Computed values

| Formula | Symmetry | System | Theory | Remark | Result |
|---|---|---|---|---|---|
| NiSe | P63/m | (0001) surface, 7.5 Å film | DFT-PBEsol | - | workfunction 4.7 eV |
| Na$_{2}$ThAs$_{2}$ | P$\bar{3}$m1 | neutral Th vacancy, 45 atoms per supercell, pure elements as reference | r²SCAN+D4 | - | formation energy 8.2 eV |
| Cu4 In1 Tb1 | F-43m | point defect Sc_Tb, substituted fraction x = 1/4 | EV93 | - | average DOS within approximately ±0.4 eV of the Fermi level 0.636 states/eV per atom; spin polarisation near the Fermi level -67.20 %; total magnetization of the cell 18.02 Bohr magnetons; largest single-site spin moment (m$_{max}$) 5.746 Bohr magnetons |
| ScSeCl | Pmmn | 2D sheet, 3-layer | HSE06+D3 | - | theoretical E$_{g}$ 2.4 eV |
| AgCuCdSiTe$_{4}$ | I$\bar{4}$ | Bi dopant on a Si site, substitution level 1/5 | DFT (r2SCAN) | - | total magnetization of the cell 1 Bohr magnetons; largest single-site spin moment (m$_{max}$) 0.092 Bohr magnetons |
| ordered Sb$_{2}$S$_{0.5}$Te$_{2.5}$ | C2/m | 2D sheet, 1 ML | HSE06+D3 | - | conduction band minimum below the vacuum level 4.2 eV |
| InGa$_{2}$Al$_{2}$Sb$_{5}$ | Cm | Pb dopant on a Ga site (site 1 of 2), substitution level 1/6 | MACE-MPA-0 (machine-learned potential) | - | substitutional energy 0.8 eV |
| Ti4TaAl5 | P2/m | - | optB88-vdW | doubtful: it includes the strain energy of another functional's geometry | formation energy from the elements -0.4 eV atom⁻¹ |
| (001)-oriented MgIn$_{8}$ surface | I4/mmm | slab thickness = 4.9 Å | BEEF-vdW | - | average DOS within approximately ±0.2 eV of the Fermi level 0.857 states/eV per atom |
| RuSe$_{2}$ | Pa$\bar{3}$ | neutral Ru on the Se site, 24-atom simulation cell, Se-rich chemical potentials | DFT (r2SCAN) | - | formation energy 4.9 eV |
| AlB2-type TiB2 | P6/mmm | In substituting for Ti, 1 in 8 | DFT (r2SCAN) | - | average DOS within approximately ±0.4 eV of the Fermi level 0.150 states/eV per atom |
| BaSrCu$_{2}$S$_{2}$F$_{2}$ | P4mm | neutral F vacancy, simulation box of 32 atoms | WC | doubtful: a missing or small moment may come from starting with too little spin, or none | total magnetization of the cell 0.001 Bohr magnetons; largest single-site spin moment (m$_{max}$) 0.000 Bohr magnetons |